DFT results

Compound & Symmetry & Method & Energy to give off solid Y [eV per Y atom] \\
\hline
Ge1 Ir1 Y1 & Pnma, no. 62 & r2SCAN & 1.63 \\